Simulation summary

Crystal  Space group  Method  Result
tetragonal RuSe  P4/nmm  r²SCAN+rVV10  interband ε_2 averaged over 800–2500 nm 7.4
tetragonal Rh2CrSn  I4/mmm  r2SCAN meta-GGA  plasma energy 2.59 eV; v_F,rms 2.63 ×10⁵ m/s; resistivity–mean free path product (ρλ) 24.6 ×10⁻¹⁶ Ω m²; min. plasma freq. 2.11 eV; maximum plasma energy ħω_p 3.36 eV; ρ_0λ along the best axis 19.9 ×10⁻¹⁶ Ω m²
monoclinic Mg2InBi2  P21/m  r²SCAN+rVV10  ε_2^inter(0.5 eV) 24; ε_2^inter(0.75 eV) 16; ε_2^inter(1 eV) 16; ε_2^inter(1.25 eV) 26; ε_2^inter(1.5 eV) 25; ε_2^inter(2 eV) 28
Sr4CaTe5  I4/mmm  r²SCAN+rVV10  shear elastic modulus 23.9 GPa; E 59.0 GPa; Poisson's ratio 0.24; ρ 4.73 g/cm³; bulk modulus under hydrostatic loading 37.4 GPa; elastic anisotropy index Aᵁ 0.92
Zr3C2N  C2/c  r2SCAN meta-GGA  principal EFG component V_zz at the N site 0.29 ×10²¹ V/m²; EFG asymmetry (N) 0.04; magnitude of e²qQ/h at the N site 0.144 MHz; highest N NQR frequency 0.109 MHz
Ca3YSe4  Cmmm  r²SCAN+rVV10  Ca 3d PDOS at E_F (states/eV/Ca atom) 0.25; Y 4d PDOS at E_F (states/eV/Y atom) 0.92; Se 4p PDOS at E_F (states/eV/Se atom) 0.035
orthorhombic MgZrIn2  Cmmm  r2SCAN meta-GGA  N(E_F) 0.37 per eV per atom
triclinic C26H24CuF2N4O8  P-1  r²SCAN+rVV10  nearest-neighbour spacing d(C–C) 1.38 Å; shortest Cu–O distance 1.94 Å
orthorhombic Ca3Cu4Ge4  Immm  r2SCAN meta-GGA  ε_2^inter(3 eV) 14; ε_2^inter(5 eV) 6.5
orthorhombic Ba3Ni2Zn  Pnma  r2SCAN meta-GGA  5p-projected electron count per Ba site in the occupied bands 6.0; centroid of the occupied Ba 5p PDOS (E_F = 0) -14.11 eV; 3d-projected electron count per Ni site in the occupied bands 9.2; centroid of the occupied Ni 3d PDOS (E_F = 0) -1.26 eV; 3d-projected electron count per Zn site in the occupied bands 10; centroid of the occupied Zn 3d PDOS (E_F = 0) -7.30 eV
Tl2PaW3O12  R-3m  r2SCAN meta-GGA  enthalpy of formation -2.37 eV atom⁻¹
orthorhombic Ba2CaAl2Ge2  Immm  r2SCAN meta-GGA  N(E_F) 0.30 per eV per atom
tetragonal Ba2Ga3Ge5  P-4m2  r2SCAN meta-GGA  N(E_F) 0.28 per eV per atom
monoclinic Rh8Ir2Pt  C2/m  r2SCAN meta-GGA  Fermi-level DOS including spin-orbit effects 1.16 per eV per atom; E_coh with spin-orbit coupling 5.49 eV atom⁻¹
monoclinic Ag2VF6  P21/c  r²SCAN+U  avg. Bader charge (Ag) 0.85 e; avg. Bader charge (V) 2.42 e; avg. Bader charge (F) -0.69 e
tetragonal HfMn2Pd9  P4/mmm  r2SCAN meta-GGA  largest sphere-integrated spin magnetic moment 4.17 Bohr magnetons
orthorhombic Y2Ru4IrB4  Fmmm  r2SCAN meta-GGA  average Bader volume of Y 14.5 Å³; average Bader volume of Ru 16.6 Å³; average Bader volume of Ir 19.8 Å³; average Bader volume of B 8.8 Å³
cubic TiW3  Fm-3m  r2SCAN meta-GGA  theoretical band gap 0.00 eV
tetragonal La2MoO5  P4/m  r²SCAN+U  shortest Mo–O distance 1.87 Å; shortest La–O distance 2.37 Å
triclinic KH2C10O8S4  P-1  r2SCAN meta-GGA  magnitude of e²qQ/h at the H site 0.033 MHz; highest H NQR frequency 0.033 MHz
hexagonal Y3Mg3CuZn2  P-62m  r2SCAN meta-GGA  4d-projected electron count per Y site in the occupied bands 2.5; centroid of the occupied Y 4d PDOS (E_F = 0) -1.38 eV; 3d-projected electron count per Cu site in the occupied bands 9.8; centroid of the occupied Cu 3d PDOS (E_F = 0) -3.06 eV; 3d-projected electron count per Zn site in the occupied bands 9.9; centroid of the occupied Zn 3d PDOS (E_F = 0) -7.12 eV
orthorhombic Ba6Au5Ge  Cmmm  r2SCAN meta-GGA  5p-projected electron count per Ba site in the occupied bands 6.0; centroid of the occupied Ba 5p PDOS (E_F = 0) -14.23 eV; 5d-projected electron count per Au site in the occupied bands 9.9; centroid of the occupied Au 5d PDOS (E_F = 0) -4.49 eV; 4s-projected electron count per Ge site in the occupied bands 1.8; centroid of the occupied Ge 4s PDOS (E_F = 0) -7.48 eV
NaSrZnF6  P312  r2SCAN meta-GGA  mean atomic volume 14.7 Å3/atom
monoclinic Tl2SrBr4  C2/m  r²SCAN+rVV10  electron effective mass 0.72 m_0